Computed values

Calculations on CoNiPd2Si8 in Pmmm with LAK (remark: doubtful: it includes the strain energy of another functional's geometry) yield a formation energy of -0.07 eV per atom.